DFT results

Task: estimate the r2SCAN result for the (001) surface of AgBS2 (C2/c) (9.2 Å film).
Answer: mean NN distance 1.984 Å, slab thickness between the outermost nuclei 8.428 Å and shortest interatomic distance 1.736 Å

Q: What does r2SCAN give for the (100) surface plane of Sc2ZrO (Cmmm, #65) (t_film = 7.2 Å)?
A: The mean NN distance is 2.227 Å, the slab thickness between the outermost nuclei is 5.048 Å and the shortest interatomic distance is 2.164 Å.

Q: What does r2SCAN give for the (100) surface plane of Hf3C2O (C2/m, #12) (t_film = 9.7 Å)?
A: The mean NN distance is 2.202 Å, the slab thickness between the outermost nuclei is 7.946 Å and the shortest interatomic distance is 2.133 Å.

Task: estimate the r2SCAN result for the (101) surface plane of CuAl6 (I4/mmm, #139) (t_film = 8.4 Å).
Answer: mean NN distance 2.637 Å, slab thickness between the outermost nuclei 7.705 Å and shortest interatomic distance 2.486 Å

Q: What does r2SCAN give for the (110) surface plane of Hf2Nb2CN3 (P2/m, #10) (t_film = 13.3 Å)?
A: The mean NN distance is 2.178 Å, the slab thickness between the outermost nuclei is 12.19 Å and the shortest interatomic distance is 2.104 Å.

Task: estimate the HSE06+D3 result for a sheet of Sn2PtS6 (R-3, #148) (1 ML).
Answer: mean NN distance 2.414 Å, z_max − z_min of the atomic positions 2.758 Å and unit cell dimension a 6.228 Å

Task: estimate the r2SCAN result for the (100) surface plane of SnPtO4 (Cmmm, #65) (t_film = 16.3 Å).
Answer: mean NN distance 1.995 Å, slab thickness between the outermost nuclei 15.69 Å and shortest interatomic distance 1.948 Å

Q: What does HSE06 give for the (010) surface plane of Ca6SeTe5 (C2/m, #12) (t_film = 6.6 Å)?
A: The mean NN distance is 3.048 Å, the slab thickness between the outermost nuclei is 4.590 Å and the shortest interatomic distance is 2.931 Å.